First-principles data

r2SCAN meta-GGA run on Ca5Ge2N6 in C2/c, #15 finished: electrons per atom (filled shells, Ge 4s) = 1.0, band centre from the valence band top (filled shells, Ge 4s) = -10.21 eV, electrons per atom (filled shells, Ge 4p) = 1.2, band centre from the valence band top (filled shells, Ge 4p) = -3.46 eV, electrons per atom (filled shells, N 2p) = 4.6, band centre from the valence band top (filled shells, N 2p) = -1.71 eV